crystal & space group & method & remark & energy of mixing from GeSb2STe3 and SnSb2STe3 in the R3m structure [meV/atom] \\
\hline
monoclinic GeS$_{3}$Sb$_{6}$Sn$_{2}$Te$_{9}$ & Cm, No. 8 & HSE06 & doubtful: it includes the strain energy of another functional's geometry & -0.772 \\